When C₁₆H₁₄Cl₂Mo₂N₆O₅ (P1̄, no. 2) is calculated with r2SCAN+rVV10 shifted to the HSE06 gap, the RI at 589 nm (24° from the c axis) is 1.77, the real part of the refractive index at 589 nm with the electric field 7° off the b axis is 1.97 and the refractive index at 589 nm in a direction 27° from the a axis is 2.18. When KPaS₃ (R3̄, no. 148) is calculated with r2SCAN+rVV10 shifted to the HSE06 gap, the real part of the refractive index at 589 nm with the electric field perpendicular to c is 2.53 and the n (E ∥ c, λ = 589 nm) is 2.25.